DFT results

HfSn2S6, bismuth dopant on a tin site (Bi_Sn) in a sheet, on 1 of 8 sublattice sites | DFT-HSE06 | electron affinity: 6.77 eV
In3GaPAs3 (Cm), (010) surface, 8.4 Å film | DFT-HSE06 | electron affinity: 3.74 eV